DD-PBE0 on HSE06 geometries gives the nitrogen–zinc complex (N_O–Zn_In) in bixbyite diindium trioxide in Ia-3 (charge +2, spin 1, on the In site with 6 O at a mean 2.19 Å, about C1 symmetry, nucleus: In with 5 O at 2.09 to 2.19 Å, 3.4 Å from the atom with the most spin) a NQCC of ¹¹⁵In of 304 MHz and a Voronoi atomic spin population ρ of 0.007 electrons.

DFT-r2SCAN gives a nitrogen dangling bond with two Si neighbours and one Ga neighbour plus an added F atom, near the interface of Si3N4 grown on the polar faces of Al0.25Ga0.75N (1.3 Å into the amorphous Si3N4 from interface 1, the metal face, (0001), of Al0.25Ga0.75N against Si3N4) (remark: one site in one model; the site was built around H, so may be tight; a lower structure may be missing; the passivant doesn't stay bonded at the defect; the defect moves or rebonds away from this site; not checked against measurements) a F dissociation energy to an interstitial site 4.7 Å into a-Si3N4, E_F at the Al0.25Ga0.75N VBM (positive if bound) of -0.45 eV, a F dissociation energy to an interstitial site 4.7 Å into a-Si3N4, midgap E_F of Al0.25Ga0.75N (positive if bound) of -0.30 eV and an energy gained by binding F, relative to interstitial F 4.7 Å into a-Si3N4, for E_F at the Al0.25Ga0.75N conduction-band edge of -0.30 eV.